| formula | space group | system | functional | remark | mean radial displacement of the defect's first coordination shell (positive outward) [Å] | largest atomic shift in the host crystal [Å] |
|---|---|---|---|---|---|---|
| SrI2-type EuI2 | - | neutral I vacancy defect (3-fold site), 24-atom simulation cell | GGA-PBEsol | - | -0.026 | 0.161 |
| Sr8Pd5Au | I-4, no. 82 | neutral Sr vacancy defect (next to 3 Pd), 28-atom simulation cell | r²SCAN | doubtful: the cell, or its vacuum, may be too small for this result | 0.775 | 1.113 |